- Dy<sub>2</sub>Te<sub>4</sub>O<sub>11</sub> (space group C2/c, monoclinic): r2SCAN meta-GGA average electron effective mass 2.30 m_0
- C<sub>16</sub>H<sub>13</sub>Br<sub>4</sub>N (space group P-1, triclinic): r2SCAN+rVV10 electric field gradient V<sub>zz</sub> at N -8.32 ×10²¹ V/m², electric field gradient asymmetry η at the nitrogen nucleus 0.02, N quadrupolar coupling constant C<sub>Q</sub> (absolute value) 4.11 MHz, max. NQR freq. (N) 3.11 MHz
- K<sub>4</sub>PdP<sub>2</sub>S<sub>8</sub> (space group P-1, triclinic): r2SCAN+rVV10 bulk elastic modulus 20 GPa
- Hf<sub>2</sub>NbZn<sub>6</sub> (space group P6/mmm, hexagonal): r2SCAN meta-GGA 450 nm reflectance 46 %, 550 nm reflectance 50 %, 633 nm reflectance 50 %, 650 nm reflectance 50 %
- La<sub>5</sub>Ag<sub>2</sub>Sb (space group I4/mcm, tetragonal): r2SCAN meta-GGA saturation magnetization 0.068 T, spin polarization P at the Fermi energy 2 %
- YMgAu<sub>4</sub> (space group C2/m, monoclinic): r2SCAN meta-GGA DOS at the Fermi level 0.37 per eV per atom
- NaMn<sub>2</sub>MoF<sub>8</sub> (space group Cmmm, orthorhombic): r2SCAN+U magnetic moment at the Mn site 4.23 μB, magnetic moment at the Mo site -1.74 μB
- La3NiFeS7 (space group P63): r2SCAN meta-GGA NN Fe–S separation 2.23 Å, NN Ni–S separation 2.46 Å, NN La–S separation 2.89 Å
- K<sub>2</sub>NaHgF<sub>6</sub> (space group P2<sub>1</sub>/c, monoclinic): HSE06 hybrid DFT calculated minimum direct band gap 1.39 eV, calculated fundamental gap including spin–orbit effects 1.41 eV
- TiRhSr$_{2}$O$_{6}$ (space group No. 225): r2SCAN meta-GGA calculated band gap E<sub>g</sub> 0.0 eV
- K<sub>3</sub>TlCe<sub>2</sub>S<sub>6</sub> (space group C2/m, monoclinic): r2SCAN+rVV10 m* of holes at 5° from the c-axis 1.3 m_0, hole mass along the b-axis 2.2 m_0, hole effective mass at 5° from the a* axis 12 m_0
- Mg5Pt2Ga5 (space group C2/m): r2SCAN meta-GGA interband ε<sub>2</sub> at 3 eV 12, interband ε<sub>2</sub> at 5 eV 5.0